Simulation summary

| Compound | System | Functional | Remark | Result |
|---|---|---|---|---|
| Ru(C$_{6}$H$_{6}$)(chd)-exposed amorphous HfO$_{2}$ (6.7 OH·nm⁻²) carrying O-Ru(C$_{6}$H$_{6}$)(chd·H)* from reaction with O-H* | reaction Ru(C6H6)(chd·H)* + H2 → RuH(C6H6)(chd·H)* + H* (with that H on an atom that held the fragment), 1.19 nm² cell, gas at 10 Pa | transition-state theory on ωB97M-V//r2SCAN+rVV10 | not checked against measurements; a barrierless path may exist; a lower path may exist; one patch of a glass that a learned potential made; the product can fall back, so it assumes a further step that takes 1 s; with estimated vibrations | log10(r$_{net}$ / s⁻¹) per site at 150 °C, competing reactions neglected -19.5; log10(r$_{net}$ / s⁻¹) per site at 250 °C, competing reactions neglected -15.9; log10(r$_{net}$ / s⁻¹) per site at 350 °C, competing reactions neglected -15.0; log10(r$_{net}$ / s⁻¹) per site at 450 °C, competing reactions neglected -14.5 |
| hexagonal La$_{2}$O$_{3}$(0001) surface with a hydroxyl density of 10.0 OH/nm² | reaction MoCl5 → MoCl4* + Cl*, 1.20 nm² cell, gas at 10 Pa | transition-state theory on r2SCAN+rVV10 | this method missed its lab check on sticking probabilities; a higher saddle may lie on the way; a lower path may exist; includes a rearrangement of the surface; other bonds change too; the product can fall back, so it assumes a further step that takes 1 s; the slab has a lower form; the surface has many forms, and lower ones may exist | log10(r$_{net}$ / s⁻¹) per site at 150 °C, competing reactions neglected 0.1; log10(r$_{net}$ / s⁻¹) per site at 250 °C, competing reactions neglected 0.3; log10(r$_{net}$ / s⁻¹) per site at 350 °C, competing reactions neglected 0.4; log10(r$_{net}$ / s⁻¹) per site at 450 °C, competing reactions neglected 0.5 |
| methylated amorphous SiO2 (a model of SiOCH), with 2.8 Si-CH3 and 1.4 OH per nm² | reaction Ru(PhEt)(Et-chd) → Ru(PhEt)* + Et-chd (Ru(PhEt)(Et-chd) = (1-ethyl-1,4-cyclohexadiene)(ethylbenzene)ruthenium) at a full inhibitor layer of butylphosphonic acid (bound by BuPO3H2 + OH* → PC4H10O3* + H2O; 0.7 per nm²), 1.45 nm² cell, gas at 10 Pa | transition-state theory on rev-vdW-DF2//r2SCAN+rVV10 | not checked against measurements; no saddle was found; one patch of a glass that a learned potential made; the products lie above the transition state; the slab may have a lower form; with estimated vibrations | log10(r$_{net}$ / s⁻¹) per site at 150 °C, competing reactions neglected -35.9; log10(r$_{net}$ / s⁻¹) per site at 250 °C, competing reactions neglected -28.2; log10(r$_{net}$ / s⁻¹) per site at 350 °C, competing reactions neglected -23.0 |
| bare W(110) | reaction [C11H26NSi]* + Hf(NMe2)4 → NMe2* + [C11H26NSi]Hf(NMe2)3* (Hf(NMe2)4 = tetrakis(dimethylamido)hafnium) at a full inhibitor layer of (dimethylamino)dimethyl(octyl)silane (bound by SiMe2(nOct)(NMe2) → SiC11H26N* + CH3*; 1.3 per nm²), 1.48 nm² cell, gas at 10 Pa | transition-state theory on rev-vdW-DF2//r2SCAN+rVV10 | not checked against measurements; from a constrained structure, not a true saddle; its electronic state is in doubt; the final products' energy is unknown; with estimated vibrations | log10(r$_{net}$ / s⁻¹) per site at 150 °C, competing reactions neglected -31.6; log10(r$_{net}$ / s⁻¹) per site at 250 °C, competing reactions neglected -26.9; log10(r$_{net}$ / s⁻¹) per site at 350 °C, competing reactions neglected -23.6 |
| bare Ru(0001) | reaction Hf(NMe2)4 → Hf(NMe2)3* + NMe2* (Hf(NMe2)4 = tetrakis(dimethylamido)hafnium) at a full inhibitor layer of CF3C2H4SH (bound by CF3C2H4SH → C3H4SF3* + ½ H2; 5.7 per nm²), less one molecule per cell,, 1.57 nm² cell, gas at 10 Pa | transition-state theory on rev-vdW-DF2//r2SCAN+rVV10 | not checked against measurements; a surface atom is drawn up, over an unknown barrier; from a constrained structure, not a true saddle; the final products' energy is unknown; the reference layer relaxed to a lower form; with estimated vibrations | log10(r$_{net}$ / s⁻¹) per site at 150 °C, competing reactions neglected -81.4; log10(r$_{net}$ / s⁻¹) per site at 250 °C, competing reactions neglected -67.1; log10(r$_{net}$ / s⁻¹) per site at 350 °C, competing reactions neglected -57.4 |
| bare Cu(111) surface | reaction [C4H9S]* + SiH(NMe2)3 → NMe2* + [C4H9S]SiH(NMe2)2 (SiH(NMe2)3 = tris(dimethylamino)silane) at a full inhibitor layer of butanethiol (bound by BuSH → C4H9S* + ½ H2; 6.1 per nm²), 1.48 nm² cell, gas at 10 Pa | transition-state theory on r2SCAN+rVV10 | not checked against measurements; a surface atom is drawn up, over an unknown barrier; an inhibitor lifts off the surface, over an unknown barrier; from a constrained structure, not a true saddle; the final products' energy is unknown; with estimated vibrations | log10(r$_{net}$ / s⁻¹) per site at 150 °C, competing reactions neglected -63.6; log10(r$_{net}$ / s⁻¹) per site at 250 °C, competing reactions neglected -51.9; log10(r$_{net}$ / s⁻¹) per site at 350 °C, competing reactions neglected -43.9 |
| bare TiN(100) | reaction RuCpEt(CO)2 → Ru(C5H5)(CO)2* + Et* (RuCpEt(CO)2 = dicarbonyl(cyclopentadienyl)(ethyl)ruthenium) at a full inhibitor layer of aniline (bound by aniline → C6H6N* + ½ H2; 4.5 per nm²), 1.78 nm² cell, gas at 10 Pa | transition-state theory on optB88-vdW//r2SCAN+rVV10 | not checked against measurements; from a constrained structure, not a true saddle; the final products' energy is unknown; the inhibitors move aside, over an unknown barrier; with estimated vibrations | log10(r$_{net}$ / s⁻¹) per site at 150 °C, competing reactions neglected -46.4; log10(r$_{net}$ / s⁻¹) per site at 250 °C, competing reactions neglected -37.6; log10(r$_{net}$ / s⁻¹) per site at 350 °C, competing reactions neglected -31.6 |
| Co native oxide surface model: wurtzite CoO(0001), 5.7 OH/nm², all bridging | reaction Ru(tmm)(CO)3 → Ru(tmm)(CO)2* + CO (Ru(tmm)(CO)3 = tricarbonyl(trimethylenemethane)ruthenium) at a full inhibitor layer of (dimethylamino)trimethylsilane (bound by SiMe3(NMe2) + H* → SiC3H9* + C2H7N; 2.8 per nm²), less one molecule per cell,, 1.40 nm² cell, gas at 10 Pa | transition-state theory on r2SCAN+rVV10 | not checked against measurements; with estimated vibrations | log10(r$_{net}$ / s⁻¹) per site at 150 °C, competing reactions neglected -13.3; log10(r$_{net}$ / s⁻¹) per site at 250 °C, competing reactions neglected -10.9; log10(r$_{net}$ / s⁻¹) per site at 350 °C, competing reactions neglected -9.2 |
| bare Ge(100), with buckled dimers (p(2×2)) | reaction Si2H6 → SiH2(SiH3)* + H*, 1.28 nm² cell, gas at 10 Pa | transition-state theory on optB88-vdW//r2SCAN+rVV10 | r2SCAN+rVV10 missed its lab check on sticking probabilities; a lower path may exist; the product can fall back, so it assumes a further step that takes 1 s; the product may have a lower form | log10(r$_{net}$ / s⁻¹) per site at 150 °C, competing reactions neglected -0.8; log10(r$_{net}$ / s⁻¹) per site at 250 °C, competing reactions neglected -1.2; log10(r$_{net}$ / s⁻¹) per site at 350 °C, competing reactions neglected -2.8; log10(r$_{net}$ / s⁻¹) per site at 450 °C, competing reactions neglected -4.0 |
| clean distorted cubic-phase TaN(100) | reaction BuSH → SH* + C4H9* (BuSH = butanethiol), 1.54 nm² cell, gas at 10 Pa | transition-state theory on r2SCAN+rVV10 | this method missed its lab check on sticking probabilities; a structure isn't fully relaxed; its electronic state is in doubt; the ideal slab's distortion is peculiar to this cell; with estimated vibrations | log10(r$_{net}$ / s⁻¹) per site at 150 °C, competing reactions neglected 3.9; log10(r$_{net}$ / s⁻¹) per site at 250 °C, competing reactions neglected 4.2; log10(r$_{net}$ / s⁻¹) per site at 350 °C, competing reactions neglected 3.7; log10(r$_{net}$ / s⁻¹) per site at 450 °C, competing reactions neglected 3.2 |
| bare Co(0001) | reaction CoCp2 → C10H9Co* + H* (by C-H scission; CoCp2 = bis(cyclopentadienyl)cobalt) at a full inhibitor layer of acetic acid (bound by AcOH → C2H3O2* + ½ H2; 6.8 per nm²), less one molecule per cell,, 1.47 nm² cell, gas at 10 Pa | transition-state theory on r2SCAN+rVV10 | not checked against measurements; assumes that the H is carried off; its electronic state is in doubt; the inhibitors move aside, over an unknown barrier; with estimated vibrations | log10(r$_{net}$ / s⁻¹) per site at 150 °C, competing reactions neglected -9.5; log10(r$_{net}$ / s⁻¹) per site at 250 °C, competing reactions neglected -7.9; log10(r$_{net}$ / s⁻¹) per site at 350 °C, competing reactions neglected -6.9 |
| amorphous WO3 with 4.1 OH per nm² (a model of tungsten's native oxide) | reaction Mo(PhEt)2 → C16H19Mo* + H* (by C-H scission; Mo(PhEt)2 = bis(ethylbenzene)molybdenum), 1.46 nm² cell, gas at 10 Pa | transition-state theory on rev-vdW-DF2//r2SCAN+rVV10 | this method missed its lab check on sticking probabilities; a by-product's leaving isn't counted; a lower path may exist; a structure isn't fully relaxed; an electron probably moves on adsorption; an upper limit; one patch of a glass that a learned potential made; the adsorbed molecule is an ion; with estimated vibrations | log10(r$_{net}$ / s⁻¹) per site at 150 °C, competing reactions neglected -28.8; log10(r$_{net}$ / s⁻¹) per site at 250 °C, competing reactions neglected -22.6; log10(r$_{net}$ / s⁻¹) per site at 350 °C, competing reactions neglected -19.5; log10(r$_{net}$ / s⁻¹) per site at 450 °C, competing reactions neglected -17.2 |